DFT results

Si substituting for Rh at the Σ3 (111)[1-10] symmetric tilt grain boundary in RhAl with the CsCl structure, most compressed Rh substitutional site, solute coverage 1/0.61 nm⁻² / r²SCAN (remark: not checked against measurements; the solute relaxes over 1 Å off that site) / segregation energy from substitutional solution in the RhAl bulk (negative when the solute is bound): -2.27 eV